Simulation summary

(101) surface of α-cristobalite SiO2 with a single-silanol density of 4.9 nm⁻², C atom (in C6H19HfInN3O2; bonded to 3 H and N; 1.3 Å above the adsorbate-free surface's top heavy atom) of the adsorbed product of the step In-O-H* + Hf(NMe2)4 → In-O-Hf(NMe2)3* + HNMe2 (earlier: InMe3 binds at O-H and loses Me as CH4, then H2O replaces the grafted group's Me with OH, releasing CH4 (twice)), adsorbed at an areal density of 0.61/nm²
functional: r2SCAN+rVV10
remark: the product may have lower forms
shortest C–H bond length: 1.09 Å
maximum C–H bond length: 1.10 Å
internuclear distance of the carbon-nitrogen bond: 1.45 Å

hydroxylated wurtzite ZnO(0001), with 5.6 bridging OH per nm², surface Zn atom (bonded to 3 O, and to O of the adsorbate; 1.3 Å below the adsorbate-free surface's top heavy atom; Zn-O 1.96 to 1.98 Å, Zn-adsorbate O 2.06 Å) beside intact adsorbed acetic acid, coverage 0.92 per nm²
functional: r2SCAN ΔSCF on r2SCAN+rVV10 geometries
remark: the slab has an unscreened polarization field; the slab's own field lowers the top's lines by roughly 0.2 eV against the substrate's; at best metastable, as a reacted form is lower; a bond of the surface opens
Zn 2p3/2 binding energy shift relative to the substrate peak: 0.40 eV
Zn 2p3/2 initial-state shift vs. the substrate line: 0.17 eV

gas-phase ligand exchange SiH2Cl2 + Al(N(CH3)2)3 → SiHCl2N(CH3)2 + AlH(N(CH3)2)2
functional: transition-state theory with Eckart tunneling on ωB97M-V//ωB97X-D3(BJ)
remark: not checked against measurements; a lower saddle may exist; overstated, as the saddle lies below the reactants
log10 of the reaction efficiency k/k_coll at 100 °C in the high-pressure limit: -6.0
log10 of the reaction efficiency k/k_coll at 200 °C in the high-pressure limit: -6.2
log10 of the reaction efficiency k/k_coll at 300 °C in the high-pressure limit: -6.3
log10 of the reaction efficiency k/k_coll at 400 °C in the high-pressure limit: -6.3

C15 Al2Ca
functional: LAK
remark: not checked against measurements
areal ballistic conductance for transport normal to the (001) plane: 0.649 ×10¹⁵ S/m²
areal ballistic conductance for transport normal to the (110) plane: 0.642 ×10¹⁵ S/m²
areal ballistic conductance for transport normal to the (111) plane: 0.598 ×10¹⁵ S/m²
average Sharvin conductance per unit area over all plane orientations: 0.641 ×10¹⁵ S/m²

the reaction AlF3* → AlF2* + F* on Al-terminated Al3Ta(110)
functional: harmonic transition-state theory on RPBE//rev-vdW-DF2
log10 of the forward rate coefficient in s⁻¹ at 200 °C: 5.4
log10 of the forward rate coefficient in s⁻¹ at 300 °C: 6.8
log10 of the forward rate coefficient in s⁻¹ at 400 °C: 7.7
log10 of the reverse reaction rate per site in s⁻¹ at unit coverages and 300 °C: 12.8
log₁₀ of the surface reaction probability per collision from the gas phase at 300 °C: 0.0

Ir (Fm-3m), slip by 1/6[11-2] on (111), under 2% tensile biaxial strain in the plane
functional: r²SCAN
slip vector magnitude: 1.601 Å

monoclinic HfO2 (P21/c), Ru on Hf's site, net spin 1 μB at charge -3 and 0 μB at charge -4, in a metastable form at charge -3
functional: HSE06
remark: one charge is never the lowest (negative U); a lower electronic state was found; one vibration describes it poorly; such values missed their lab check
Huang–Rhys S of the final charge state -3 after a vertical transition at the geometry of charge state -4: 61
effective harmonic phonon energy of the q = -3 potential energy curve in the -3/-4 configuration coordinate diagram: 24 meV
Huang–Rhys S of the final charge state -4 after a vertical transition at the geometry of charge state -3: 66
effective harmonic phonon energy of the q = -4 potential energy curve in the -3/-4 configuration coordinate diagram: 24 meV

amorphous Al2O3 film surface with an areal OH density of 7.2/nm², reaction CF3COOH → O2CCF3* + H*, 1.11 nm² supercell, gas pressure 10 Pa
functional: transition-state theory on r2SCAN+rVV10
remark: this method missed its lab check on sticking probabilities; one patch of a glass that a learned potential made; other bonds change too; the slab has a lower form; with estimated vibrations
log10 of the forward prefactor in s⁻¹ at 250 °C, with the adsorbed state as the initial state: 13.0
log10 of the surface reaction rate constant relative to the adsorbed state, k in s⁻¹, T = 250 °C: 11.5